{"compound": "ordered Ga0.75Al0.25Se0.5S0.5", "space_group": "No. 156", "system": "neutral Ga_Se defect (site 1 of 2), pure-element reservoirs, 32-atom supercell", "method": "r2SCAN+D4", "remark": "doubtful: it includes the strain energy of another functional's geometry", "ΔEf [eV]": 3.3}